{"compound": "C23H19N3S2", "space_group": "No. 5", "method": "r2SCAN + SOC", "magnitude of the valence-band spin splitting [meV]": 1, "spin splitting Δ_CB [meV]": 0.00}